compound, space group, system, method, remark, result
amorphous Al2O3, -, "one triplet O2 molecule, at one cell's lowest site, centred 2.31 Å from the nearest atom of the undisturbed glass, closest contact O to Al 2.39 Å", r2SCAN+rVV10, not checked against measurements; a learned potential made the glass; the search can miss sites where the gas takes an electron or reacts, "solution energy (from the free gas, negative if bound) 0.43 eV; zero-point correction to the solution energy 0.05 eV"
Mg_Si defect 3.4 Å beneath the Si/Ti-terminated (210) surface of TiSi, -, setting with a > c > b, rev-vdW-DF2, this method missed its lab check on pure metals, "substitution energy (Mg taken from solid Mg, Si returned to solid Si) 2.82 eV; segregation energy (from the like site 5.0 Å deep, negative if this site is favored) 0.17 eV"
monoclinic HfO2, -, "Cu–Y defect pair (Cu_i–Y_Hf), in the q = 0 charge state", r2SCAN, such values missed their lab check, initial-state O 1s binding-energy shift from the perfect crystal (one atom 1.5 Å from the defect's centre) 0.30 eV; initial-state O 1s binding-energy shift from the perfect crystal (one atom 1.6 Å from the defect's centre) -0.05 eV; initial-state O 1s binding-energy shift from the perfect crystal (one atom 2.3 Å from the defect's centre) -0.28 eV; initial-state O 1s binding-energy shift from the perfect crystal (one atom 2.5 Å from the defect's centre) -0.20 eV; initial-state O 1s binding-energy shift from the perfect crystal (one atom 2.7 Å from the defect's centre) 0.45 eV; initial-state O 1s binding-energy shift from the perfect crystal (one atom 3.1 Å from the defect's centre) -0.21 eV
Ni(CH2CHCH2)Cp adsorbed on Ni-terminated δ-Ni2Si(100) (axes b < a < c) precovered with 1.9 CH2CHCH2 per nm², -, 1.05 nm² cell, r2SCAN+rVV10//rev-vdW-DF2, the same calculation in rev-vdW-DF2 missed its lab check on clean surfaces; it binds differently on the clean surface, change in adsorption energy from the clean surface (positive if weaker) 1.25 eV
12.8 Br atoms nm⁻² on initially bare CoSi2(111) ending in a Si-Co-Si trilayer, -, "removal of one surface atom as SiBr4(g), 1.10 nm² slab cell", RPBE//r2SCAN+rVV10, "not checked against measurements; a rebuilt layer, which a real surface needn't reach; an upper bound", "removal energy (at the easiest site found, with any ligands taken from the surface) -1.58 eV"
Cu at the coincidence interface of Mo(110) with Ti(0001), -, "one solute atom per 1.05 nm², matched at 15:14 surface cells, rotated by 0.4°, Ti strained by 1.4% and -0.6%", PBEsol, "the same calculation in r2SCAN missed its lab check; an idealized interface, with no sites tried inside the Ti; the partner has distorted; may depend strongly on the coverage", Rice-Wang change in the work of separation per solute atom (negative if embrittling) (solute on the Ti fracture surface) 0.74 eV
bare Cu2O(111), -, "surface Cu atom (bonded to O, and to O of the adsorbate; 0.6 Å below the adsorbate-free surface's top heavy atom) beside intact adsorbed EtOH, coverage 0.81 per nm²", r2SCAN ΔSCF on r2SCAN+rVV10 geometries, "its lab check passed, but had no case like this; another termination may be more stable; the surface is metastable, as it has a lower form; includes a rearrangement of the slab; less sure for a transition metal in a compound", core-level Cu 2p3/2 binding-energy shift (relative to the substrate's own line) 0.30 eV; initial-state part of the Cu 2p3/2 shift (relative to the substrate's own line) -0.20 eV; final-state (screening) part of the Cu 2p3/2 shift (relative to the substrate's own line) 0.50 eV
fragmentation of surface-bound SiH3CH3 into surface-bound CH3 and SiH3 on silicon-terminated TaSi2(10-12) with 11.8 predeposited silicon atoms per square nanometer, -, slab cell with a surface area of 1.53 nm², harmonic transition-state theory on r2SCAN+rVV10//rev-vdW-DF2, the same calculation in rev-vdW-DF2 missed its lab check on clean surfaces' barriers, "log10 of the forward rate constant in s⁻¹ (200 °C) -4.7; log10 of the forward rate constant in s⁻¹ (300 °C) -1.9; log10 of the forward rate constant in s⁻¹ (400 °C) 0.1; log10 of the backward rate constant in s⁻¹ (300 °C, per site at unit coverages) -13.7; log10 of the reaction probability per collision from the gas (300 °C) -13.7"
the reaction Ru(Me-amd)2(CO)2* → Ru(Me-amd)(CO)2* + Me-amd* on Ru(0001) precovered with 4.4 C2H5 per nm², -, "1.59 nm² cell, Me-amd: N,N'-dimethylacetamidinate", rev-vdW-DF2, "the layer rearranges into a higher form than its reference, and a lower one may exist; the search may have missed a lower arrangement of the layer; DFT didn't follow the whole path", Ru-N distance in the transition state (breaking bond) 2.11 Å; magnitude of the transition state's imaginary frequency (rigid slab) 123 cm-1; net Bader charge on the adsorbate in the transition state -1.14 e; zero-point correction to the forward barrier -0.06 eV
4H-CSi, P63mc, "Al on the C site (AlC), C(k) site, total magnetization 2 μ_B (q = +3) and 1 μ_B (q = +2)", HSE06, the spin is unsure; the same atoms are lower as another defect; such values missed their lab check, "relaxation energy (charge +3, from the geometry of charge +2) 0.44 eV; Huang Rhys factor (charge +3, from the geometry of charge +2) 8.3; effective phonon energy (charge +3, along the +3/+2 configuration coordinate) 46 meV; relaxation energy (charge +2, from the geometry of charge +3) 0.46 eV; Huang Rhys factor (charge +2, from the geometry of charge +3) 8.3; effective phonon energy (charge +2, along the +3/+2 configuration coordinate) 50 meV"
monoclinic Ga2O3, -, "vacancy–N defect pair (VGa–NO), with the Ga site 4-coordinated by O (⟨d⟩ = 1.84 Å) and the O site 3-coordinated by Ga (⟨d⟩ = 1.87 Å), net spin moment 2 μ_B at q = 0, 1 μ_B at q = -1", DD-r2SCAN, "one charge is never the lowest (negative U); such barriers missed their lab check, and real ones can be far lower", classical capture barrier from the configuration-coordinate curves (electron capture at charge 0) 0.00 eV; Marcus capture barrier (electron capture at charge 0) 0.00 eV
the reaction NH3* → NH2* + H* on Mo(321) precovered with 14.4 NH per nm², -, 1.11 nm² cell, optB88-vdW//rev-vdW-DF2, not checked against measurements; the search may have missed a lower arrangement of the layer, reaction energy (each species adsorbed separately) -1.35 eV
missing oxygen atom in amorphous In-Sc oxide with an In-to-Sc atomic ratio of 5:1, -, averaged over sites, HISS, "a learned potential made the glass; leaves out levels buried in the valence band, so may be too shallow", filled Kohn-Sham defect level relative to the conduction band minimum (charge 0) -1.61 eV
(111)-oriented BaTiO3/BaZrO3 perovskite superlattice, -, "3 and 1 cation planes alternating, σ = 0, space group P1, pseudocubic a ≤ b ≤ c, monodomain, T = 0 K, strain held fixed", PBEsol, "the same calculation in r2SCAN+rVV10 missed its lab check; functionals give different space groups; the cell is polar, so this may be a frozen ferroelectric's response", lowest principal static permittivity 56.2; middle principal static permittivity 105; highest principal static permittivity 195
oxygen interstitial near the heterointerface of an amorphous HfO2 film on amorphous InGa3Zn2O8, -, "d = 0.7 Å from interface 1 into a-HfO2, bonding: 1 O (q = +2), 2 Hf + 2 Zn (q = -2)", HSE06, one site in one model, "net spin moment (charge state +2) 2 μB; length of the O atom's shortest bond, to O (charge state +2) 1.191 Å; intrinsic atomic orbital (IAO) charge of the O atom (charge state +2) 0.11 e; largest Hirshfeld spin of one atom, on O (charge state +2) 1.01 μB"
CH3NH2 on Al-terminated Ni2Al3(10-11), -, -, rev-vdW-DF2, this method missed its lab check on binding energies, harmonic free energy of adsorption at 10 Pa (200 °C) -0.06 eV; harmonic free energy of adsorption at 10 Pa (300 °C) 0.18 eV; harmonic free energy of adsorption at 10 Pa (400 °C) 0.42 eV
"hydroxylated α-cristobalite SiO2(101) (single silanols, 4.9 OH/nm²)", -, "Mn atom (in HMnO; bonded to O, and to 2 O of the surface) of the adsorbed product of the step O-Mn(EtCp)* + H2O → O-Mn(OH)* + EtCpH (earlier: Mn(EtCp)2 binds at O-H and loses EtCp as EtCpH), adsorption density 0.61 nm⁻²", r2SCAN ΔSCF on r2SCAN+rVV10 geometries, "not checked against measurements; the product may have lower forms; less sure, as electrons probably drifted into a level that the hole pulls down; about the mean of a spin-split line; less sure for a transition metal in a compound", core-level Mn 2p3/2 binding-energy shift (relative to Mn bonded to 8 C in gaseous Mn(MeCp)(CO)3) 1.89 eV; final-state (screening) part of the Mn 2p3/2 shift (relative to Mn bonded to 8 C in gaseous Mn(MeCp)(CO)3) 1.89 eV
a-In–Ga–Zn–O with cation ratio In:Ga:Zn = 1:4:1, -, "O atom (bonded to 3 Ga at 1.85 to 1.87 Å), defect-free quenched configuration #3", HSE06 on r2SCAN geometries, such values missed their lab check; a learned potential made the glass, quadrupole coupling C_Q of ¹⁷O 5.49 MHz
"non-polar orthorhombic (Pbcn) HfO2 with Y on 6.25% of the cation sites and compensating vacancies on 1.56% of the O sites, with the dopants filling adjacent cation planes in turn, normal to the polar phase's c axis", -, fully relaxed Hf30Y2O63 supercell, PBEsol, -, shortest edge of the pseudocubic cell 4.953 Å; middle edge of the pseudocubic cell 5.199 Å; longest edge of the pseudocubic cell 5.661 Å
bilayer of one GaSe-type AlSe layer on one polar α-In2Se3-type Ga2Se3 layer, -, "1×1 on 1×1 supercell, polar layer strained to match, its dipole pointing toward the GaSe-type AlSe on its fourfold side", HSE06-D3(BJ) on r2SCAN+rVV10 geometries, not checked against measurements, electrostatic potential step (vacuum above minus below) 1.366 V
Rh(CH2CHCH2)3 adsorbed on the Rh(111) surface precovered with 5.1 × 10^14 H atoms/cm², -, slab cell with a surface area of 1.57 nm², rev-vdW-DF2, -, shortest bond from adsorbate Rh to surface Rh 2.94 Å; shortest bond from adsorbate H to surface Rh 1.94 Å; Rh-H bond length within the adsorbate 1.81 Å
AlIr, Pm-3m, "La diffusion via vacancies, substitutional on the Ir site, paired with V_Ir", RPBE on r2SCAN geometries, not checked against measurements; may not be converged with the cell's size; the host rearranges differently round the pair and the lone vacancy, solute-vacancy binding energy (positive if they attract) 0.83 eV
first transition state in the aqueous cleavage of the Si-H bond of Si-H on the dimer of a nine-atom cage cut from Si(100) and capped with H (a cluster model of silicon) by water (helped by NH3), -, "3 further explicit waters, etchant at 1 mol/L, associative path; at this point: Si-O forms and H transfer", ωB97M-V/SMD//B3LYP-D4, -, Si-H Wiberg bond order (bond to the leaving group) 0.92; intrinsic atomic orbital charge on the central Si 0.23 e; intrinsic atomic orbital charge on the leaving H -0.11 e; Si-O Wiberg bond order (forming bond) 0.18
unmodified silver (111), -, "ordered monolayer of the sulfonic acid C18H38O3S (R-SO3H → RSO3* + ½ H2, R = octadecyl), 4.63 molecules per square nanometre, with 1 in the computational cell", BEEF-vdW on rev-vdW-DF2 geometries, not checked against measurements, "reaction energy per molecule (from the uncoated surface and the gas, negative if favourable) -1.60 eV; work function of the uncoated surface 4.64 eV"